First-principles data

PBEsol run on In2Ga3AlAs6 (space group P3m1) finished: cell length a = 4.105 Å, lattice constant c = 20.17 Å, density = 5.164 g/cm3, mean NN distance = 2.479 Å
rev-vdW-DF2 run on NbMoSe4 (space group P-6m2) finished: cell length a = 3.376 Å, lattice constant c = 12.89 Å, density = 6.588 g/cm3, mean NN distance = 2.573 Å, shortest Se–neighbor distance in the first coordination shell = 2.554 Å, maximum first-shell bond length around selenium = 2.592 Å
PBE run on Pb2BiTaO6 (space group Fm-3m) finished: cell length a = 8.590 Å, density = 9.433 g/cm3, mean NN distance = 2.230 Å
PBE run on YNbO4 (yttrium niobate) (space group P21/c), uniaxial strain ε = +1.2% along [001] finished: cell length a = 5.897 Å, b = 4.963 Å, lattice constant c = 5.896 Å, density = 5.079 g/cm3, mean NN distance = 2.021 Å, shortest Nb–neighbor distance in the first coordination shell = 1.947 Å; vs experiment: unstrained YNbO4 (C2/c): density 5.52 g/cm³